Computed values

According to BEEF-vdW, BaSr3O3 (Imm2) has a harmonic mean of the directional hole effective masses of 0.565 m₀.
At the HSE06 level, Ag3AsS4 (Pmn2_1, orthorhombic) (+1% isotropic strain within the (100) plane) shows a calculated direct band gap of 1.673 eV, a harmonic mean of the directional hole effective masses of 0.913 m₀, an energy difference ΔE with respect to the unstrained lattice of 1.051 meV per atom and an average in-plane stress (σ_xx + σ_yy)/2 (tensile > 0) of 0.763 GPa.
According to PBEsol+SOC, NiPt2Cu3 (Pmmm, orthorhombic) has a density of electronic states g(E) within roughly 0.2 eV on either side of the Fermi level of 0.875 states/eV per atom, a maximum local spin moment of 0.549 μ_B and a max. abs. orbital moment on a single atom of 0.058 μ_B.
According to PET-OMAD-S (machine-learned potential), In5AlAs4Sb2 (P3m1, trigonal) has a lowest ω_opt(Γ) (< 0 if imaginary) of 24.95 cm^-1.
According to r2SCAN+rVV10, KNiRhCl6 (P-31m) has a formation energy from the elements of -1.18 eV per atom.
At the DD-r2SCANH level, C10H12N2S4 (P-1) shows a calculated electronic band gap of 5.06 eV.
At the GAM level, FeNi3Cu4 (I4/mmm, tetragonal) (at a pressure of 15 GPa) shows a density of electronic states g(E) within roughly 0.2 eV on either side of the Fermi level of 0.871 states/eV per atom, a DOS spin polarization near E_F of -45.55 % and a maximum local spin moment of 2.971 μ_B.
According to SCAN+rVV10, InGaAl4Se6 (Cm, monoclinic) (under +1.12% shear between [010] and [001]) has a calculated direct band gap of 2.099 eV.
At the PET-MAD-S 1.6 (machine-learned potential) level, Mg2GaSbN4 (Pmn2_1, orthorhombic) shows a Hill shear modulus of 74.89 GPa, a VRH Young's modulus of 189.8 GPa, a Poisson's ratio (Hill) of 0.267, a polycrystalline longitudinal sound velocity of 7.041 km/s, a polycrystalline transverse sound velocity of 3.970 km/s and a Θ_D (elastic) of 560.1 K.
At the r2SCAN level, Ag2FeCuP2O8 (P-4, tetragonal) (+1.5% [001] uniaxial strain) shows a net magnetic moment μ of 0.36 μB per atom.
According to PBEsol, Sc2TeN (P4/mmm, tetragonal) has a formation energy from the elements of -0.69 eV per atom.
At the AM05 level, PdNi2In (P4/mmm, tetragonal) shows a net magnetic moment μ of 0.15 μB per atom.
At the RPA@r2SCAN level, W5Mo (P4/mmm, tetragonal) shows a formation energy from the elements of 0.01 eV per atom.
At the PBEsol+D3(BJ) level, Au2Ag2SnBi (Cmcm) shows a calculated electronic band gap of 0.00 eV.
According to revTPSS, Heusler Co2FeIn has a density of electronic states g(E) within roughly 0.2 eV on either side of the Fermi level of 0.384 states/eV per atom, a Fermi-surface average of v_F of 5.165 10⁵ m/s, a DOS spin polarization near E_F of 6.89 % and a maximum local spin moment of 2.815 μ_B.
At the SOGGA level, Zn3PrBi2 (P-3m1, trigonal) (+1.2% isotropic strain within the (0001) plane) shows a net magnetic moment μ of 0.43 μB per atom.